{"formula": "amorphous InGaZnO4", "case": "In atom (neighbours O at 2.10, 2.15, 2.18, 2.23, 2.24 and 2.34 Å; nearest metal Ga at 2.98 Å; 4.17 Å from the defect) at interstitial H (charge 0; as H on metal; nearest metals Zn at 1.7 Å, In at 1.9 Å, Ga at 2.8 Å, Zn at 2.8 Å and In at 2.9 Å)", "xc": "LAK on r2SCAN geometries", "remark": "a learned potential made the glass; the structure isn't a minimum in HSE06; this form is never the stable one in HSE06", "net s spin on the atom (in its PAW sphere) [electrons]": -0.002, "net p spin on the atom (in its PAW sphere) [electrons]": -0.001, "net d spin on the atom (in its PAW sphere) [electrons]": 0.000}